Formula, Space group, System, Functional, Result
Ag₁₆Zn₈FeSn₇Te₈S₂₄, Cm, -, r2SCAN+rVV10, V/N 24.1 Å³/atom
V₃W₄Mo₄ intermetallic, C2/m, (100) facet, DFT-r2SCAN, surface formation energy 3.27 J/m2
VHSe2, P63/mmc, -, r2SCAN+rVV10, density ρ 5.79 g/cm³; energy above the convex hull of competing phases 29 meV/atom; cohesive energy (E_coh) 3.79 eV atom⁻¹
Ta₂Ni₃Ru₃ intermetallic, Pmmm, -, DFT-r2SCAN, G 129 GPa; Young's modulus 334 GPa